Calculated properties

r2SCAN molecular dynamics predicts that the recoil ejection of AlF(OH) from the surface of amorphous Al2O3 bearing OH, reconstructed and then loaded with 0.9 HF per square nanometre (kick along the outward normal to the group AlF(OH) as a whole, which has 2 Al-O bonds to the surface and whose Al lies 2.05 Å below the highest atom, 1.11 nm² cell at 0 K, one trajectory after a recoil of 16.22 eV) (remark: a learned potential made the glass) has a magnetic moment within the AlF(OH)'s atomic spheres (at 7.7 fs) of 0.00 μB, a magnetic moment within the AlF(OH)'s atomic spheres (at 15.67 fs) of 0.00 μB, a magnetic moment within the AlF(OH)'s atomic spheres (at 24.06 fs) of 0.00 μB, a magnetic moment within the AlF(OH)'s atomic spheres (at 32.89 fs) of 0.00 μB, a magnetic moment within the AlF(OH)'s atomic spheres (at 43.39 fs) of 0.00 μB and a magnetic moment within the AlF(OH)'s atomic spheres (at 55.39 fs) of 0.00 μB.